Simulation summary

Formula	Case	Theory	Remark	Isotropic ²⁷Al HFCC [MHz]	²⁷Al anisotropic hyperfine constant b (A∥ = a + 2b) [MHz]
wurtzite aluminum nitride	Li-S pair (Li(Al)–S(N)), charge 0, spin 1/2, about Cs symmetry, nucleus: Al with 4 N at 1.87 to 1.90 Å, 1.9 Å from the atom with the most spin, mean of 2 alike	DD-PBE0 on HSE06 geometries	the isotropic part lacks core polarization	-27.0	1.20